Q: What does PET-OMAD-S (machine-learned potential) give for rhombohedral Mg₅Se₂Te₃ (R3m, no. 160)?
A: The min. optical phonon freq. at Γ (imag. as negative) is 22.64 cm-1.

Task: estimate the DFT (PBEsol) result for Ge7SeTe6 (R3) (-2.4% biaxial strain in the (0001) plane).
Answer: ΔE vs. the undeformed cell 9.450 meV atom⁻¹ and avg. in-plane stress (+ = tension) -2.495 GPa